Cd3In (Pm-3m), +1.6% biaxial strain in the (001) plane; PBEsol+D3(BJ); density of states within about 0.2 eV of the Fermi level 0.363 states/eV per atom; mean Fermi velocity 13.54 10⁵ m/s
PdFe₂CoNi (P4mm); GGA-PBEsol; density of states within about 0.2 eV of the Fermi level 0.958 states/eV per atom; spin polarisation near the Fermi level -62.23 %; largest spin moment on one atom 2.897 μB